First-principles data

With r²SCAN+U, we obtain for ScCrAsO6 (P42nm) an absolute value of eQV_zz/h at the chromium nucleus of 32.7 MHz, a highest zero-field quadrupole resonance frequency of the Cr nuclei of 16.4 MHz, an EFG Vzz (As) of 0.77 ×10²¹ V/m², a η of the EFG at As of 0.87, an absolute value of eQV_zz/h at the arsenic nucleus of 5.78 MHz and a highest zero-field quadrupole resonance frequency of the As nuclei of 3.23 MHz.
With r²SCAN, we obtain for La2ScRh4Sn3 (P-4m2) an absolute value of eQV_zz/h at the scandium nucleus of 14.7 MHz and a highest zero-field quadrupole resonance frequency of the Sc nuclei of 3.15 MHz.
Calculations on Zn2In2Ga (P4/mbm) with r²SCAN yield an absolute value of eQV_zz/h at the indium nucleus of 114 MHz, a highest zero-field quadrupole resonance frequency of the In nuclei of 18.3 MHz, an EFG Vzz (Ga) of 7.06 ×10²¹ V/m², a η of the EFG at Ga of 0.00, an absolute value of eQV_zz/h at the gallium nucleus of 29.2 MHz and a highest zero-field quadrupole resonance frequency of the Ga nuclei of 14.6 MHz.
With r²SCAN, we obtain for LaNi4Zn (Cmmm) an absolute value of eQV_zz/h at the zinc nucleus of 19.8 MHz and a highest zero-field quadrupole resonance frequency of the Zn nuclei of 5.26 MHz.